First-principles data

- the reaction Si2Cl6* → 2 SiCl3* on Si-terminated hexagonal MoSi2(10-11): RPBE//rev-vdW-DF2 (remark: not checked against measurements) reaction energy for separately adsorbed reactants and products -0.30 eV
- elementary step CH3C(O)CHCCH2* + O* → CH3C(O)CHCCH* + OH* on Mo(321): RPBE//rev-vdW-DF2 (remark: not checked against measurements) reaction energy for separately adsorbed reactants and products -0.60 eV
- conversion of Al(N(CH3)2)* + H* to Al* + HN(CH3)2* over Al3Sc(111) (Al/Sc-terminated): r2SCAN+rVV10//rev-vdW-DF2 (remark: this method puts whole depositions too far uphill) reaction energy for separately adsorbed reactants and products 0.14 eV
- reaction RuO(dmpd)* → RuO* + dmpd* on Ru(10-11), dmpd: 2,4-dimethylpentadienyl: rev-vdW-DF2 (remark: this method puts whole depositions too far uphill) reaction energy for separately adsorbed reactants and products -0.31 eV
- surface reaction CCHCHCO_ads → CHCHC_ads + CO_ads over Rh(111): RPBE//rev-vdW-DF2 (remark: not checked against measurements) reaction energy for separately adsorbed reactants and products -0.56 eV
- bond scission in Co(CO)4* giving Co(CO)3* and CO* on the Si-terminated (111) facet of CoSi2 bearing 16.1 Si adatoms per nm², 1.12 nm² cell: RPBE//rev-vdW-DF2 (remark: this method puts whole depositions too far uphill) reaction energy for separately adsorbed reactants and products 0.72 eV
- dissociation of adsorbed CH3CHC into CH2CHC* and H* on Si-terminated TaSi2(10-12): RPBE//rev-vdW-DF2 (remark: not checked against measurements; the surface itself rearranges) reaction energy for separately adsorbed reactants and products 0.20 eV
- Si(100)-(2×1), with one H on each dimer atom, etch step (*Si)2(*SiH)SiH + Cl2(g) → (*Si)(*SiH)SiHCl + *SiCl (Cl2 breaking the Si-Si back bond), 1.18 nm² cell: RPBE//r2SCAN+rVV10 (remark: not checked against measurements; other bonds change too) ΔE from the separated reactants to the product -1.21 eV
- reaction cyclo[CCCHCHCH]* → CCHCHCHC* on Ru/Si-terminated CsCl-type RuSi(110): r2SCAN+rVV10//rev-vdW-DF2 (remark: not checked against measurements) reaction energy for separately adsorbed reactants and products -0.03 eV
- decomposition of adsorbed Al(CH3)2Cl2 to adsorbed Al(CH3)Cl2 and adsorbed CH3 on Al-terminated θ-CuAl2(001): optB88-vdW//rev-vdW-DF2 (remark: this method puts whole depositions too far uphill) reaction energy for separately adsorbed reactants and products -0.21 eV
- methylated amorphous SiO2 with 2.8 Si-CH3/nm² and 1.4 OH/nm² (model of SiOCH), reaction O-H* + SiHCl3 → O-SiHCl2* + HCl, 1.45 nm² cell: optB88-vdW//r2SCAN+rVV10 (remark: not checked against measurements; one patch of a glass that a learned potential made; the slab may have a lower form) E(adsorbed products) − E(separated reactants) -0.83 eV, reaction energy to the fully separated products, referenced to the separated reactants -0.54 eV, energy of desorption of the volatile product 0.29 eV
- reaction IrO(cod)* → IrO* + cod* on Ir(111), cod: 1,5-cyclooctadiene: optB88-vdW//rev-vdW-DF2 (remark: this method puts whole depositions too far uphill) reaction energy for separately adsorbed reactants and products 0.20 eV